4H-silicon carbide, Fe substitutional on Si (Fe_{Si}), 4H, Si(h) site, charge state -1, 5 unpaired electrons, free-carrier scattering neglected, defect concentration 1×10²⁰ cm⁻³; r2SCAN + T-matrix and Boltzmann transport (remark: this method missed its lab check on dopants that give free carriers; the defect's scattering is probably a little low; leaves out scattering by the defect's spin or reorientation); phonon thermal conductivity normal to the c-axis at room temperature: 238 W/m·K; lattice contribution to the thermal conductivity in the c direction at room temperature: 210 W/m·K